Simulation summary

Compound, Symmetry, System, Functional, Remark, "d_min(N–Te), q = -1 [Å]"
rhombohedral Bi3SbTe6, "R-3m, No. 166", "interstitial nitrogen atom (N_{i}), ordered alloy", HSE06 hybrid DFT, this charge state isn't settled, 2.05